| Compound | Case | Method | Remark | Joint adsorption energy of both molecules prior to reaction, with negative values for bound states [eV] | Energy of the separated products relative to the separated reactants [eV] | Reaction energy ΔE = E(separated products) − E(separated reactants), best site found [eV] | Reaction energy before product desorption, relative to the separated reactants [eV] |
|---|---|---|---|---|---|---|---|
| α-cristobalite SiO2(101) surface with 2.4 trimethylsiloxy groups/nm² and 2.4 OH/nm² | etch step (*O)Si(CH3)3 + HF(g) + HF(g) → (*O)SiF(CH3)2 + CH4(g) + HF(g) (HF replacing CH3, with a second HF as the proton's relay), A = 1.63 nm² per surface cell | r2SCAN+rVV10 | not checked against measurements | -1.47 | -1.79 | -2.02 | -2.29 |